Task: estimate the r²SCAN with HSE06 band edges result for In_Al in ordered Ga0.25Al0.75P in P-43m, #215 (atomically ordered alloy).
Answer: stable dopant charge state q (the only one) 0.00 e